DFT results

harmonic transition-state theory on rev-vdW-DF2 predicts that the reaction Rh(Me-amd)(CO)2* → Rh(Me-amd)(CO)* + CO* on Rh(111) precovered with 5.7 NH per nm² (1.57 nm² cell, Me-amd: N,N'-dimethylacetamidinate) (remark: this method missed its lab check on clean surfaces' barriers; may be too fast, as any rise to the separated fragments isn't counted) has a log10(k_f/s⁻¹) at 200 °C of 10.3, a log10(k_f/s⁻¹) at 300 °C of 10.8, a log10(k_f/s⁻¹) at 400 °C of 11.1 and a log10(s_r) at 300 °C, with s_r the reactive sticking coefficient without blocking by the layer of 0.0.
harmonic transition-state theory on optB88-vdW//rev-vdW-DF2 gives the reaction Ir(C2H4)2(acac)* → Ir(C2H4)2* + acac* on Ir(111) precovered with 2.5 acac per nm² (1.61 nm² cell, acac: acetylacetonate) (remark: the same calculation in rev-vdW-DF2 missed its lab check on clean surfaces' barriers; the barrier may be far too high, as the path may not begin at the reactant's lowest pose; may be too fast, as any rise to the separated fragments isn't counted) a log10(k_f/s⁻¹) at 200 °C of -5.9, a log10(k_f/s⁻¹) at 300 °C of -3.3, a log10(k_f/s⁻¹) at 400 °C of -1.4 and a log10(s_r) at 300 °C, with s_r the reactive sticking coefficient without blocking by the layer of -11.8.
harmonic transition-state theory on rev-vdW-DF2 gives the elementary step HCOOH* → HCO* + OH* over Mo(110) in the presence of 2.7 preadsorbed N(CH3)2 species per nm² (in-plane cell area 1.12 nm²) (remark: this method missed its lab check on clean surfaces' barriers) a log10(k_f/s⁻¹) at 200 °C of 11.7, a log10(k_f/s⁻¹) at 300 °C of 12.0, a log10(k_f/s⁻¹) at 400 °C of 12.2 and a log10 of the backward rate constant in site⁻¹ s⁻¹ at 300 °C and unit coverages of -3.0.